Simulation summary

Formula  Symmetry  System  Theory  Remark  Result
the gas-phase protolysis RuCl4 + HCOOH → Ru(HCOO)Cl3 + HCl  -  -  PW6B95-D3(BJ)//ωB97X-D3(BJ) (ωB97X-V for some structures)  the same calculation in ωB97M-V missed its lab check on transition metals' reaction enthalpies; a ground state's spin is unsure  enthalpy change from reactants to products at 298 K 22.7 kJ/mol
InGaZnO4 (amorphous, 6.9 surface OH per nm²)  -  F atom (in a molecule with no bond to the surface; bonded to Cl) of intact adsorbed ClF3, adsorbate coverage of 0.86 per nm²  HSE06 ΔSCF on r²SCAN+rVV10 geometries  its lab check passed, but had no case like this; one small patch, and a learned potential made the glass; the surface is metastable, as it has a lower form; at best metastable, as a reacted form is lower; less sure, as electrons probably drifted into a level that the hole pulls down  F 1s core ionization energy (relative to the vacuum level of the surface with no adsorbate, calibrated using one experimental peak) 689.84 eV
theta-Al2O3  C2/m  Hf on Al's site next to N on O's site, in its lowest form at each charge  DFT-r2SCAN  the supercell may bias an open shell's anisotropy; not checked against measurements  min eig(P_ij), elastic dipole tensor, q = -1, E_F − E_VBM = 0 (positive for expansion) 13.1 eV; intermediate principal value of the force dipole tensor (elastic dipole, positive for dilation of the crystal) in the -1 charge state, E_F at the valence band top 19.6 eV; maximum eigenvalue of the elastic dipole tensor P_ij for q = -1 and E_F = E_VBM (positive = expansive) 20.7 eV
V_O+NH near the interface of amorphous HfO2 on amorphous In2O3  -  distance from interface 1 into the amorphous In2O3: 1.3 Å  DFT-HSE06  one site in one model; the passivant doesn't stay bonded at the defect; the defect moves or rebonds away from this site; its depth differs with its charge  net magnetic moment (spin only) in charge state +5 1 μB; Hirshfeld spin population of the most spin-polarized atom, N, charge state +5 0.47 μB
SiHCl2 adsorbate on Ni/Si-terminated NiSi(111) with a preadsorbed iPr-amd density of 1.3 nm⁻²  -  1.54 nm² cell, iPr-amd: N,N'-diisopropylacetamidinate  rev-vdW-DF2  -  minimum Si(ads)-Si(surf) bond distance 2.36 Å; chlorine–silicon bond length in the adsorbate 2.10 Å; silicon–hydrogen bond length in the adsorbate 1.49 Å
the reaction Ru(C6H6)* → Ru(cyclo[CCHCHCHCHCH])* + H* on Al/Ru-terminated RuAl(110)  -  -  RPBE//rev-vdW-DF2  -  forward activation barrier from the adsorbed reactant 1.38 eV
a-In–Ga–Zn–O with cation ratio In:Ga:Zn = 4:1:1  -  O atom (bonded to 1 In, 1 Ga and 1 Zn; 2.71 Å from the defect) at an O vacancy holding one H (charge -1; as H on metal; the missing O was bonded to 2 In, 1 Ga and 1 Zn; nearest metals In at 1.7 Å, Ga at 1.8 Å, Zn at 2.3 Å, In at 2.5 Å and Zn at 3.8 Å)  DFT-r2SCAN  such values missed their lab check; a learned potential made the glass; metals trap two of the electrons, and in HSE06 such forms are almost never as stable as charge +1  ¹⁷O QCC (C_Q) 3.50 MHz; asymmetry parameter η of the electric field gradient tensor 0.48
rock-salt zirconium nitride  -  Zr-vacancy-assisted migration of Zr-site Sn, path: the lowest for long-range travel  DFT-PBEsol  a rival form or path lies close; not checked against measurements  migration volume ΔV_m = ∂E_m/∂P 10.2 Å3; strain derivative of the migration barrier for biaxial strain in the (001) plane (tensile positive), minimum over orientations -325 meV/%; strain derivative of the migration barrier for biaxial strain in the (001) plane (tensile positive), maximum over orientations -252 meV/%; (∂E_m/∂ε)_min over orientations, uniaxial stress along [100], tension positive -136 meV/%; largest (most positive) strain coefficient of the migration energy among orientations, under uniaxial tension along [100] -75 meV/%
hydroxylated monoclinic HfO2(-111), with 2.3 terminal OH and 2.3 bridging OH per nm²  -  band of the antisymmetric Hf-O stretch of OH bonded to two Hf (mixed with the Hf-F stretch of F bonded to Hf and W; one mode per cell) at the reacting site after the step O-H* + WF6 → O-WF5* + HF, 1.3 nm² cell  rev-vdW-DF2  such values missed their lab check in r2SCAN+rVV10; other bonds also changed, which the equation doesn't show; the product may have lower forms; less sure, as it couples to atoms that were held  harmonic vibrational frequency 408 cm⁻¹
bare CoSi2(111), ending in a Si-Co-Si trilayer  -  W atom (bonded to 5 Cl, and to Co and 2 Si of the surface) of intact adsorbed WCl5, coverage 0.91 per nm²  RPBE ΔSCF on r²SCAN+rVV10 geometries  not checked against measurements; may be in another magnetic state; at best metastable, as a reacted form is lower; less sure for a transition metal in a compound  work-function-corrected W 4f7/2 binding energy shift vs. W with 6 bonded F neighbours in WF6 vapour (Φ of the adsorbate-free surface added) -8.01 eV
rupture of the Si-N bond of Si(NH2)2(OH)-NH2 (cluster model of silicon nitride) in aqueous solution by the anion HO2⁻ with its O-O bond kept  -  with 3 extra explicit water molecules and 1 M etchant, via an associative route  r²SCAN-D4/SMD//B3LYP-D4  this method missed its lab check  free energy of adduct intermediate IM3 with respect to the isolated reactants at 25 °C -7.9 kJ/mol; Gibbs free energy change at 25 °C on going from the separated reactants to transition state 4 (breaking of the Si-N bond) -1.9 kJ/mol; Gibbs free energy change from the separated reactants to the product complex at 25 °C -44.1 kJ/mol
gaseous HfC14H28O5 in the saturated vapor over solid Hf2(acac)2(OiPr)6  -  P-1 molecular crystal, 1 f.u. per primitive unit cell, hypothetical packing using the Zr analogue as template  PBE0-D4//rev-vdW-DF2  the same calculation in rev-vdW-DF2 missed its lab check on differences between like compounds; melting and decomposition are ignored; this method overstates metal-organics' vapor pressures, on average over tenfold  molar fraction at a saturation vapour pressure of 1 Torr 3.1e-05
zinc-blende gallium arsenide  No. 216  pair made of a Mg substitutional on Ga and a B substitutional on Ga (Mg_Ga–B_Ga), charge -1, Cs symmetry, local vibrational mode: the 3rd highest of 6  DFT-r2SCAN  -  proportion of the vibrational mode's kinetic energy localised on the boron of the defect 0.94; fractional contribution to the mode's kinetic energy from the larger contributor of 2 arsenic atoms 2.19 Å from the defect's boron 0.02; kinetic energy distribution (KED) fraction for the more weakly contributing of 2 As atoms located 2.19 Å from the defect B 0.02; displacement angle θ relative to ⟨110⟩ (defect B) 1 degrees
α-germanium  -  Nb on a lattice site (Nb_Ge), lowest-energy structure taken separately for each charge  DFT-r2SCAN  -  V_rel (q = 0) 9.9 Å3; min. slope of formation energy vs. (001) biaxial tensile strain across orientational variants of the defect, charge 0 -70 meV/%; upper bound over defect orientations of the formation energy change per unit tensile biaxial strain in the (001) plane, defect charge 0 -33 meV/%; dE_f/dε for uniaxial stress ∥ [110] (ε > 0 in tension, q = 0, min. over orientations) -34 meV/%; strain derivative of the defect formation energy for uniaxial stress along [110] (tensile strain positive), charge state 0, maximum over defect orientations -16 meV/%
TiSi2  Cmcm  P trapped at a vacancy of Si, the lowest of the inequivalent Si sites, P next to 2 Si and 6 Ti, including the vacancy's formation, P taken from PH3 with release of H2, removed Si referred to the pure element  PBEsol on rescaled r²SCAN geometries  not checked against measurements  solution energy without ZPE correction -0.14 eV; impurity solution energy after r2SCAN zero-point correction -0.32 eV
SiO2/Si(110) interface  -  Si atom (bonded to 3 Si at 2.35 to 2.42 Å; 3.5 Å from the defect's centre; 6.8 Å into the Si from the other interface) at a Si vacancy (charge -2; 8.6 Å into the Si from the interface) in a stack  PBEsol ΔSCF on HSE06 geometries  atoms' shifts narrowly missed their lab check; one small model of the interface; the frozen core made Si's shifts 12% too large in test molecules  ΔE_B(Si 2p) referenced to the mean E_B inside the Si without the defect -0.92 eV; initial-state contribution to the Si 2p core-level shift relative to the mean line position inside the defect-free Si -0.76 eV; Si 2p XPS shift, screening part (ref. average peak position inside defect-free silicon) -0.16 eV